Within r2SCAN+U, CaVP$_4$O$_{12}$ (C2/c) is found to have a per-atom electron population of the occupied V(3d) states of 3.4, a mean energy of the filled vanadium 3d states measured from the valence band edge of -0.87 eV, a per-atom electron population of the occupied P(3p) states of 0.9, a mean energy of the filled phosphorus 3p states measured from the valence band edge of -8.07 eV, a per-atom electron population of the occupied O(2p) states of 4.7 and a mean energy of the filled oxygen 2p states measured from the valence band edge of -5.98 eV.

Within r2SCAN, K$_2$PtF$_6$ (P$\bar{3}$m1) is found to have a per-atom electron population of the occupied K(3p) states of 6.0, a mean energy of the filled potassium 3p states measured from the valence band edge of -10.91 eV, a per-atom electron population of the occupied Pt(5d) states of 7.4, a mean energy of the filled platinum 5d states measured from the valence band edge of -3.16 eV, a per-atom electron population of the occupied F(2p) states of 5.6 and a mean energy of the filled fluorine 2p states measured from the valence band edge of -3.28 eV.

Within r2SCAN+rVV10, CaCuMnTe$_3$ (P2$_1$/m) is found to have a per-atom electron population of the occupied Cu(3d) states of 9.8, an occupied Cu 3d band center relative to the Fermi level of -2.60 eV, a per-atom electron population of the occupied Mn(3d) states of 5.4, an occupied Mn 3d band center relative to the Fermi level of -3.40 eV, a per-atom electron population of the occupied Te(5s) states of 1.9 and an occupied Te 5s band center relative to the Fermi level of -11.22 eV.

HfTaCAs (P6$_3$mc) was studied in r2SCAN, where its per-atom electron population of the occupied Hf(5d) states equals 3.0, its per-atom electron population of the occupied Ta(5d) states equals 3.9, its occupied Ta 5d band center relative to the Fermi level equals -3.66 eV, its per-atom electron population of the occupied C(2p) states equals 3.3, its occupied C 2p band center relative to the Fermi level equals -4.33 eV and its per-atom electron population of the occupied As(4s) states equals 1.5.